Computed values

r²SCAN + spin-orbit coupling gives stannic oxide (SnO2) (Pnma, orthorhombic) an energy separation of the spin-split valence bands of 0.00 meV, a spin-splitting coefficient α_VB of 0.00 eV Å, a spin splitting of the conduction band of 0.00 meV and a conduction-band spin-splitting coefficient α of 0.00 eV Å.

r2SCAN predicts that Pd6Pt5Cu (Cmmm, orthorhombic) has an unscreened plasma frequency of 4.61 eV, a Fermi-surface rms average of v_F of 2.80 ×10⁵ m/s, a ρλ of 8.01 ×10⁻¹⁶ Ω m², a lowest Drude plasma frequency of 4.03 eV, a maximum Drude plasma frequency of 4.95 eV and a resistivity scaling figure of merit ρλ for the best axis of 7.26 ×10⁻¹⁶ Ω m².

r2SCAN predicts that Hf4NiZn3 (P4/mmm, tetragonal) has an unscreened plasma frequency of 2.58 eV, a Fermi-surface rms average of v_F of 2.99 ×10⁵ m/s, a ρλ of 24.5 ×10⁻¹⁶ Ω m², a lowest Drude plasma frequency of 1.21 eV, a maximum Drude plasma frequency of 3.05 eV and a resistivity scaling figure of merit ρλ for the best axis of 17.8 ×10⁻¹⁶ Ω m².

r2SCAN predicts that Sc2TiInN (P4/mmm) has a V_zz(N) of -1.20 ×10²¹ V/m², an asymmetry parameter of the electric field gradient at N of 0.00, an abs(C_Q) for N of 0.594 MHz and a highest nuclear quadrupole resonance frequency of nitrogen of 0.446 MHz.